Calculated properties

Q: What does r2SCAN+rVV10 give for the hexagonal Re (0001)/rhombohedral ScBO₃ (10-11) interface?
A: The shortest distance across is 2.15 Å and the interface dipole is 1.30 eV.

Task: estimate the r2SCAN+rVV10 result for the D022 NbGa₃ (001)/cubic CaF₂ (110) interface.
Answer: shortest distance across 2.41 Å and interface dipole 1.70 eV

Task: estimate the r2SCAN+rVV10 result for the cubic ZrN (100)/cubic LiI (100) interface, lattice match 2.
Answer: shortest distance across 3.17 Å and interface dipole 0.0883 eV

Q: What does r2SCAN+rVV10 give for R-3m Bi(01-12) on I4/mmm Li2CN2(101)?
A: The shortest distance across is 3.17 Å and the interface dipole is 0.562 eV.